DFT results

We ran r²SCAN on Cd3SrO4 in #65 and found that its net magnetic moment μ is 0.00 μB per atom. When VY2SbO7 in #74 is calculated with r2SCAN+U (remark: the magnetic order is undecided), the net magnetic moment μ is 0.18 μB per atom. When AuHg8Ag16Ge7S32 in #1 is calculated with r²SCAN, the net magnetic moment μ is 0.00 μB per atom. We ran r²SCAN on V5B6 in #65 and found that its net magnetic moment μ is 0.00 μB per atom. When InF3 in R-3c is calculated with r²SCAN, the net magnetic moment μ is 0.00 μB per atom. We ran r2SCAN+rVV10 on beta-SrGeP2O8 and found that its net magnetic moment μ is 0.00 μB per atom. We ran optB86b-vdW on Se12BrF71 in #1 and found that its net magnetic moment μ is 0.00 μB per atom. When In2Mn2O7 in #227 is calculated with r2SCAN+U, the net magnetic moment μ is 0.55 μB per atom. When vanadium pentoxide in #12 is calculated with r2SCAN+rVV10, the net magnetic moment μ is 0.00 μB per atom. We ran HSE06 on Ta2SrBa3O9 in #194 and found that its net magnetic moment μ is 0.00 μB per atom. We ran r2SCAN+rVV10 on PtGe64 in #166 and found that its net magnetic moment μ is 0.00 μB per atom. When Ag6GeO8S in #141 is calculated with r²SCAN, the net magnetic moment μ is 0.00 μB per atom. When Ba2YbTaO6 in Fm-3m is calculated with r2SCAN+rVV10 (remark: the magnetic order is undecided), the net magnetic moment μ is 0.10 μB per atom. When Sr2BN2F in #62 is calculated with r²SCAN, the net magnetic moment μ is 0.00 μB per atom. When Al2Pd3Hf3 in #12 is calculated with r²SCAN, the net magnetic moment μ is 0.00 μB per atom. We ran r²SCAN on Sc3Mg3Pd2 in P4/mmm and found that its net magnetic moment μ is 0.00 μB per atom. When Cd11ReAs24 in #3 is calculated with r2SCAN+rVV10 (remark: the magnetic order is undecided), the net magnetic moment μ is 0.00 μB per atom. We ran r²SCAN on RuCd31Se32 in #1 and found that its net magnetic moment μ is 0.00 μB per atom. When Ag7NaB24O40 in #1 is calculated with r2SCANh, the net magnetic moment μ is 0.00 μB per atom. When In9Mg2Sr3 in #71 is calculated with r²SCAN, the net magnetic moment μ is 0.00 μB per atom. We ran r²SCAN on Ni4MgO8 in #166 and found that its net magnetic moment μ is 0.00 μB per atom. We ran r²SCAN on Al4NiEr in #63 (remark: 4f moments left out) and found that its net magnetic moment μ is 0.00 μB per atom. We ran r²SCAN on Ag2LaSi2 in #139 and found that its net magnetic moment μ is 0.00 μB per atom. When Al4CdP4Se in #160 is calculated with r²SCAN, the net magnetic moment μ is 0.00 μB per atom. We ran r²SCAN on Mn3V3Si2 in #155 and found that its net magnetic moment μ is 0.33 μB per atom. We ran r²SCAN on Ti5As3 in #62 and found that its net magnetic moment μ is 0.00 μB per atom. We ran r2SCAN+rVV10 on calcite LuBO3 in R-3c and found that its net magnetic moment μ is 0.00 μB per atom. We ran r²SCAN on NbBi8Sb7O32 in #2 and found that its net magnetic moment μ is 0.00 μB per atom. When GaIr2Ca2 in #15 is calculated with r2SCAN+rVV10, the net magnetic moment μ is 0.00 μB per atom. We ran r²SCAN on InSbSe in #55 and found that its net magnetic moment μ is 0.00 μB per atom. We ran r²SCAN on InRu2O6 in P321 and found that its net magnetic moment μ is 0.00 μB per atom. We ran r2SCAN+U on FeNaAs2O7 in #14 and found that its net magnetic moment μ is 0.00 μB per atom.